{"formula": "Sr5MgAg2", "sg": "I4/mcm", "xc": "r2SCAN", "color coordinate L*": 88, "a*": 0.00, "CIELAB b*": 8, "CIE 1976 a,b chroma": 8}
{"formula": "Rh4Sn3Bi", "sg": "Pm", "xc": "r2SCAN", "color coordinate L*": 78, "a*": 0.00, "CIELAB b*": 6, "CIE 1976 a,b chroma": 6}
{"formula": "Sc3Zr2Si3", "sg": "P63/mcm", "xc": "r2SCAN", "color coordinate L*": 75, "a*": -4, "CIELAB b*": 5, "CIE 1976 a,b chroma": 6}
{"formula": "Sc8As3PS4", "sg": "R-3m", "xc": "r2SCAN", "color coordinate L*": 59, "a*": -2, "CIELAB b*": -5, "CIE 1976 a,b chroma": 6}
{"formula": "Y2MgP", "sg": "R-3m", "xc": "r2SCAN+rVV10", "color coordinate L*": 70, "a*": -5, "CIELAB b*": -7, "CIE 1976 a,b chroma": 9}
{"formula": "Sr2NiCu3", "sg": "Fmmm", "xc": "r2SCAN", "color coordinate L*": 76, "a*": 1, "CIELAB b*": -3, "CIE 1976 a,b chroma": 3}
{"formula": "CuSbAs2", "sg": "I-42d", "xc": "r2SCAN+rVV10", "color coordinate L*": 73, "a*": 0.00, "CIELAB b*": -1, "CIE 1976 a,b chroma": 1}
{"formula": "Ca2AgAl7", "sg": "P4mm", "xc": "r2SCAN", "color coordinate L*": 83, "a*": 2, "CIELAB b*": -2, "CIE 1976 a,b chroma": 3}
{"formula": "BaAu4Al8Ge", "sg": "P4mm", "xc": "r2SCAN", "color coordinate L*": 69, "a*": 2, "CIELAB b*": -12, "CIE 1976 a,b chroma": 12}
{"formula": "La4AgN", "sg": "Pmmn", "xc": "r2SCAN", "color coordinate L*": 78, "a*": -3, "CIELAB b*": 9, "CIE 1976 a,b chroma": 10}
{"formula": "TiCuIn2", "sg": "P4/mmm", "xc": "r2SCAN", "color coordinate L*": 74, "a*": -1, "CIELAB b*": 5, "CIE 1976 a,b chroma": 5}
{"formula": "Ta2NiAs", "sg": "Amm2", "xc": "r2SCAN", "color coordinate L*": 77, "a*": -1, "CIELAB b*": 4, "CIE 1976 a,b chroma": 4}
{"formula": "Pd8Ga2P", "sg": "C2/m", "xc": "r2SCAN", "color coordinate L*": 79, "a*": 1, "CIELAB b*": 5, "CIE 1976 a,b chroma": 5}
{"formula": "LaSbAs2", "sg": "Cm", "xc": "r2SCAN+rVV10", "color coordinate L*": 76, "a*": -2, "CIELAB b*": 0.00, "CIE 1976 a,b chroma": 2}
{"formula": "Ca4YSe5", "sg": "I4/m", "xc": "r2SCAN+rVV10", "color coordinate L*": 40, "a*": -3, "CIELAB b*": -11, "CIE 1976 a,b chroma": 11}
{"formula": "LaZn", "sg": "Pnma", "xc": "r2SCAN", "color coordinate L*": 85, "a*": -2, "CIELAB b*": 2, "CIE 1976 a,b chroma": 3}
{"formula": "Y2Mg3Cu2", "sg": "C2/m", "xc": "r2SCAN", "color coordinate L*": 82, "a*": 1, "CIELAB b*": 1, "CIE 1976 a,b chroma": 1}
{"formula": "TiIrP", "sg": "Pnma", "xc": "r2SCAN", "color coordinate L*": 78, "a*": 0.00, "CIELAB b*": 3, "CIE 1976 a,b chroma": 3}
{"formula": "TbCo3B2", "sg": "P6/mmm", "xc": "r2SCAN", "color coordinate L*": 78, "a*": -1, "CIELAB b*": 5, "CIE 1976 a,b chroma": 5}
{"formula": "Ba5Pd2Au", "sg": "I4/mcm", "xc": "r2SCAN", "color coordinate L*": 79, "a*": -2, "CIELAB b*": 16, "CIE 1976 a,b chroma": 16}
{"formula": "CeIrAlH2", "sg": "P63/mmc", "xc": "r2SCAN", "color coordinate L*": 68, "a*": 4, "CIELAB b*": 16, "CIE 1976 a,b chroma": 17}
{"formula": "MnAgAu2", "sg": "Fm-3m", "xc": "r2SCAN", "color coordinate L*": 85, "a*": 1, "CIELAB b*": 9, "CIE 1976 a,b chroma": 9}
{"formula": "LaPdIn2", "sg": "Cmcm", "xc": "r2SCAN", "color coordinate L*": 80, "a*": -1, "CIELAB b*": 3, "CIE 1976 a,b chroma": 3}
{"formula": "Ba3GaAlSi2", "sg": "Imm2", "xc": "r2SCAN", "color coordinate L*": 69, "a*": 2, "CIELAB b*": -4, "CIE 1976 a,b chroma": 5}
{"formula": "Ti3CuO", "sg": "Cmcm", "xc": "r2SCAN", "color coordinate L*": 78, "a*": 2, "CIELAB b*": 2, "CIE 1976 a,b chroma": 3}
{"formula": "HoFe2Si2", "sg": "I4/mmm", "xc": "r2SCAN", "color coordinate L*": 73, "a*": -1, "CIELAB b*": 7, "CIE 1976 a,b chroma": 7}
{"formula": "Rh6SiB2", "sg": "Immm", "xc": "r2SCAN", "color coordinate L*": 80, "a*": 0.00, "CIELAB b*": -1, "CIE 1976 a,b chroma": 1}
{"formula": "Ca3Pt2Ge3", "sg": "Cmcm", "xc": "r2SCAN", "color coordinate L*": 72, "a*": -1, "CIELAB b*": -1, "CIE 1976 a,b chroma": 2}
{"formula": "SrPdAl3", "sg": "Pnma", "xc": "r2SCAN", "color coordinate L*": 78, "a*": 0.00, "CIELAB b*": 0.00, "CIE 1976 a,b chroma": 0.00}
{"formula": "Mg4AgAu", "sg": "C2/m", "xc": "r2SCAN", "color coordinate L*": 90, "a*": 0.00, "CIELAB b*": -2, "CIE 1976 a,b chroma": 2}
{"formula": "ScTiTa2C4", "sg": "P2/m", "xc": "r2SCAN", "color coordinate L*": 71, "a*": -1, "CIELAB b*": -2, "CIE 1976 a,b chroma": 2}
{"formula": "BaCuAgGe2", "sg": "I-4m2", "xc": "r2SCAN", "color coordinate L*": 71, "a*": 5, "CIELAB b*": -2, "CIE 1976 a,b chroma": 5}